Computed values

r2SCAN predicts that amorphous Co50Fe21Nb12Si17 alloy (remark: a learned potential made the glass) has a density ρ of 7.88 g/cc.
r2SCAN predicts that amorphous W27Zr73 alloy (remark: a learned potential made the glass) has a density ρ of 9.07 g/cc.